Computed values

BaCu (No. 194), compare: mixture by LDA against the same mixture => ΔE_LDA vs. competing-phase mixture -29 meV atom⁻¹
Li2PbSnF6 (R3m) by DFT-HSE06 => calculated band-gap energy 4.67 eV
CaYbN (No. 156) by r²SCAN+rVV10 (remark: the magnetic order is undecided) => maximum local moment m_max 0.38 μB, net magnetization 0.00 T, abs(P(EF)) 0.0 %, E(lowest non-FM order) − E(FM) 0.0 meV per magnetic atom
Ti3Ir2B2 (No. 65), wavelength: 633, thickness: 10 by DFT-r2SCAN => C* 3, solar absorptance of a flat surface 42 %, daylight transmission through a film of thickness 10 nm 18 %, hyperbolic window width ΔE 0.36 eV